Q: What does HSE06 on r²SCAN geometries give for an H on metal at interstitial H (charge -1) in a-InGaZnO$_{4}$ (remark: such values missed their lab check, which had only other elements; a learned potential made the glass; some sites aren't minima in HSE06; some sites include a lasting rearrangement of the glass; most sites probably have a lower form)?
A: The size of the quadrupole coupling C_Q of ²H (mean over the 9 sites where it's bonded to 2 In) is 0.060 MHz, the size of the quadrupole coupling C_Q of ²H (mean over the 7 sites where it's bonded to 1 In and 1 Ga) is 0.062 MHz, the size of the quadrupole coupling C_Q of ²H (mean over the 12 sites where it's bonded to 1 In and 1 Zn) is 0.065 MHz and the size of the quadrupole coupling C_Q of ²H (mean over the 10 sites where it's bonded to 2 Zn) is 0.066 MHz.

Task: estimate the HSE06 on r²SCAN geometries result for a hydroxyl's H at interstitial H (charge -1; with two electrons trapped on metals) in amorphous multicomponent oxide with In, Ga and Zn cations in a mole ratio of 3:1:1 (remark: such values missed their lab check, which had only other elements; a learned potential made the glass; most sites may ionize in a larger cell; most sites include a lasting rearrangement of the glass; most sites are probably less stable than at charge +1).
Answer: avg. absolute ²H QCC (C_Q, 15 sites) 0.259 MHz, minimum magnitude of the ²H quadrupolar coupling constant C_Q over 15 sites 0.178 MHz, ²H nuclear quadrupole coupling constant C_Q (absolute value, maximum over 15 sites) 0.302 MHz, site-to-site variation in the absolute ²H quadrupole coupling constant C_Q (1σ, 15 sites) 0.036 MHz, size of the quadrupole coupling C_Q of ²H (mean over the 5 sites where its O is bonded to 2 In) 0.278 MHz and average absolute value of C_Q(²H) across the 3 O–H sites whose O has 2 In and 1 Zn bonded neighbors 0.231 MHz

Task: estimate the LAK on r²SCAN geometries result for a hydroxyl's H at interstitial H (charge +1) in amorphous In-Ga-O with In:Ga = 1:1 (remark: such values missed their lab check, which had only other elements; a learned potential made the glass; some sites include a lasting rearrangement of the glass).
Answer: size of the quadrupole coupling C_Q of ²H (mean over the 3 sites where its O is bonded to 3 In) 0.251 MHz and average absolute value of C_Q(²H) across the 4 O–H sites whose O has 1 In and 1 Ga bonded neighbors 0.183 MHz

Task: estimate the LAK on r²SCAN geometries result for an H on metal at interstitial H (charge -1) in amorphous In-Zn-O with In:Zn = 1:3 (remark: such values missed their lab check, which had only other elements; a learned potential made the glass; some sites include a lasting rearrangement of the glass; most sites probably have a lower form).
Answer: avg. absolute ²H QCC (C_Q, 16 sites) 0.053 MHz, minimum magnitude of the ²H quadrupolar coupling constant C_Q over 16 sites 0.027 MHz, ²H nuclear quadrupole coupling constant C_Q (absolute value, maximum over 16 sites) 0.076 MHz and site-to-site variation in the absolute ²H quadrupole coupling constant C_Q (1σ, 16 sites) 0.013 MHz

Task: estimate the r2SCAN result for a hydroxyl's H at an O vacancy holding two H (charge +2) in amorphous In-Ga-Zn oxide (In:Ga:Zn = 1:1:2) (remark: such values missed their lab check, which had only other elements; a learned potential made the glass; some sites include a lasting rearrangement of the glass).
Answer: avg. absolute ²H QCC (C_Q, 5 sites) 0.245 MHz, minimum magnitude of the ²H quadrupolar coupling constant C_Q over 5 sites 0.202 MHz, ²H nuclear quadrupole coupling constant C_Q (absolute value, maximum over 5 sites) 0.299 MHz and site-to-site variation in the absolute ²H quadrupole coupling constant C_Q (1σ, 5 sites) 0.042 MHz

Task: estimate the r2SCAN result for a hydroxyl's H at interstitial H (charge +1) in amorphous multicomponent oxide with In, Ga and Zn cations in a mole ratio of 3:1:2 (remark: such values missed their lab check, which had only other elements; a learned potential made the glass; some sites aren't minima in HSE06; some sites include a lasting rearrangement of the glass).
Answer: avg. absolute ²H QCC (C_Q, 22 sites) 0.242 MHz, minimum magnitude of the ²H quadrupolar coupling constant C_Q over 22 sites 0.105 MHz, ²H nuclear quadrupole coupling constant C_Q (absolute value, maximum over 22 sites) 0.305 MHz, site-to-site variation in the absolute ²H quadrupole coupling constant C_Q (1σ, 22 sites) 0.049 MHz, size of the quadrupole coupling C_Q of ²H (mean over the 3 sites where its O is bonded to 2 In) 0.245 MHz and average absolute value of C_Q(²H) across the 7 O–H sites whose O has 2 In and 1 Zn bonded neighbors 0.245 MHz

Q: What does HSE06 on r²SCAN geometries give for an H on metal at an O vacancy holding two H (charge 0) in amorphous In-Zn-O with In:Zn = 1:2 (remark: such values missed their lab check, which had only other elements; a learned potential made the glass)?
A: The avg. absolute ²H QCC (C_Q, 4 sites) is 0.046 MHz, the minimum magnitude of the ²H quadrupolar coupling constant C_Q over 4 sites is 0.037 MHz, the ²H nuclear quadrupole coupling constant C_Q (absolute value, maximum over 4 sites) is 0.058 MHz and the site-to-site variation in the absolute ²H quadrupole coupling constant C_Q (1σ, 4 sites) is 0.009 MHz.

Task: estimate the LAK on r²SCAN geometries result for a hydroxyl's H at interstitial H (charge -1; with two electrons trapped on metals) in amorphous multicomponent oxide with In, Ga and Zn cations in a mole ratio of 2:1:2 (remark: such values missed their lab check, which had only other elements; a learned potential made the glass; most sites may ionize in a larger cell; some sites aren't minima in HSE06; most sites include a lasting rearrangement of the glass; most sites are probably less stable than at charge +1).
Answer: avg. absolute ²H QCC (C_Q, 16 sites) 0.228 MHz, minimum magnitude of the ²H quadrupolar coupling constant C_Q over 16 sites 0.156 MHz, ²H nuclear quadrupole coupling constant C_Q (absolute value, maximum over 16 sites) 0.304 MHz, site-to-site variation in the absolute ²H quadrupole coupling constant C_Q (1σ, 16 sites) 0.051 MHz, average absolute value of C_Q(²H) across the 3 O–H sites whose O has 2 In and 1 Zn bonded neighbors 0.222 MHz and average absolute value of C_Q(²H) across the 3 O–H sites whose O has 1 In and 1 Zn bonded neighbors 0.234 MHz

Q: What does LAK on r²SCAN geometries give for a hydroxyl's H at interstitial H (charge +1) in amorphous In-Ga-Zn oxide (In:Ga:Zn = 4:2:3) (remark: such values missed their lab check, which had only other elements; a learned potential made the glass; some sites aren't minima in HSE06; some sites include a lasting rearrangement of the glass)?
A: The avg. absolute ²H QCC (C_Q, 23 sites) is 0.227 MHz, the minimum magnitude of the ²H quadrupolar coupling constant C_Q over 23 sites is 0.130 MHz, the ²H nuclear quadrupole coupling constant C_Q (absolute value, maximum over 23 sites) is 0.301 MHz, the site-to-site variation in the absolute ²H quadrupole coupling constant C_Q (1σ, 23 sites) is 0.050 MHz, the average absolute value of C_Q(²H) across the 6 O–H sites whose O has 2 In and 1 Zn bonded neighbors is 0.205 MHz and the size of the quadrupole coupling C_Q of ²H (mean over the 3 sites where its O is bonded to 3 In) is 0.252 MHz.

Task: estimate the r2SCAN result for an H on metal at an O vacancy holding one H (charge -1; with two electrons trapped on metals) in amorphous In-Ga-O with In:Ga = 1:2 (remark: such values missed their lab check, which had only other elements; a learned potential made the glass; some sites may ionize in a larger cell; most sites are probably less stable than at charge +1).
Answer: avg. absolute ²H QCC (C_Q, 5 sites) 0.070 MHz, minimum magnitude of the ²H quadrupolar coupling constant C_Q over 5 sites 0.044 MHz, ²H nuclear quadrupole coupling constant C_Q (absolute value, maximum over 5 sites) 0.083 MHz and site-to-site variation in the absolute ²H quadrupole coupling constant C_Q (1σ, 5 sites) 0.019 MHz

Q: What does LAK on r²SCAN geometries give for an H on metal at an O vacancy holding two H (charge 0) in amorphous In-Zn-O with In:Zn = 2:1 (remark: such values missed their lab check, which had only other elements; a learned potential made the glass; some sites aren't minima in HSE06)?
A: The avg. absolute ²H QCC (C_Q, 4 sites) is 0.059 MHz, the minimum magnitude of the ²H quadrupolar coupling constant C_Q over 4 sites is 0.048 MHz, the ²H nuclear quadrupole coupling constant C_Q (absolute value, maximum over 4 sites) is 0.078 MHz and the site-to-site variation in the absolute ²H quadrupole coupling constant C_Q (1σ, 4 sites) is 0.014 MHz.

Q: What does r2SCAN give for an H on metal at an O vacancy holding two H (charge 0) in amorphous In2O3 (remark: such values missed their lab check, which had only other elements; a learned potential made the glass; some sites aren't minima in HSE06; some sites include a lasting rearrangement of the glass)?
A: The avg. absolute ²H QCC (C_Q, 8 sites) is 0.053 MHz, the minimum magnitude of the ²H quadrupolar coupling constant C_Q over 8 sites is 0.045 MHz, the ²H nuclear quadrupole coupling constant C_Q (absolute value, maximum over 8 sites) is 0.068 MHz and the site-to-site variation in the absolute ²H quadrupole coupling constant C_Q (1σ, 8 sites) is 0.007 MHz.

Task: estimate the LAK on r²SCAN geometries result for a hydroxyl's H at an O vacancy holding two H (charge +2) in amorphous multicomponent oxide with In, Ga and Zn cations in a mole ratio of 5:1:3 (remark: such values missed their lab check, which had only other elements; a learned potential made the glass; some sites include a lasting rearrangement of the glass).
Answer: avg. absolute ²H QCC (C_Q, 4 sites) 0.231 MHz, minimum magnitude of the ²H quadrupolar coupling constant C_Q over 4 sites 0.194 MHz, ²H nuclear quadrupole coupling constant C_Q (absolute value, maximum over 4 sites) 0.275 MHz and site-to-site variation in the absolute ²H quadrupole coupling constant C_Q (1σ, 4 sites) 0.035 MHz

Q: What does r2SCAN give for an H on metal at an O vacancy holding one H (charge -1; with two electrons trapped on metals) in amorphous In-Ga oxide (In:Ga = 1:5) (remark: such values missed their lab check, which had only other elements; a learned potential made the glass; some sites include a lasting rearrangement of the glass; most sites are probably less stable than at charge +1)?
A: The avg. absolute ²H QCC (C_Q, 6 sites) is 0.081 MHz, the minimum magnitude of the ²H quadrupolar coupling constant C_Q over 6 sites is 0.072 MHz, the ²H nuclear quadrupole coupling constant C_Q (absolute value, maximum over 6 sites) is 0.096 MHz and the site-to-site variation in the absolute ²H quadrupole coupling constant C_Q (1σ, 6 sites) is 0.010 MHz.

Q: What does HSE06 on r²SCAN geometries give for a hydroxyl's H at interstitial H (charge -1; with two electrons trapped on metals) in amorphous multicomponent oxide with In, Ga and Zn cations in a mole ratio of 10:1:1 (remark: such values missed their lab check, which had only other elements; a learned potential made the glass; most sites may ionize in a larger cell; some sites aren't minima in HSE06; most sites include a lasting rearrangement of the glass; most sites are probably less stable than at charge +1)?
A: The size of the quadrupole coupling C_Q of ²H (mean over the 7 sites where its O is bonded to 3 In) is 0.260 MHz.

Task: estimate the HSE06 on r²SCAN geometries result for an H on metal at an O vacancy holding one H (charge +1) in amorphous In-Ga-Zn oxide (In:Ga:Zn = 1:3:2) (remark: such values missed their lab check, which had only other elements; a learned potential made the glass).
Answer: avg. absolute ²H QCC (C_Q, 17 sites) 0.063 MHz, minimum magnitude of the ²H quadrupolar coupling constant C_Q over 17 sites 0.033 MHz, ²H nuclear quadrupole coupling constant C_Q (absolute value, maximum over 17 sites) 0.091 MHz, site-to-site variation in the absolute ²H quadrupole coupling constant C_Q (1σ, 17 sites) 0.014 MHz, size of the quadrupole coupling C_Q of ²H (mean over the 4 sites where it's bonded to 2 Ga) 0.068 MHz and size of the quadrupole coupling C_Q of ²H (mean over the 4 sites where it's bonded to 1 Ga and 1 Zn) 0.078 MHz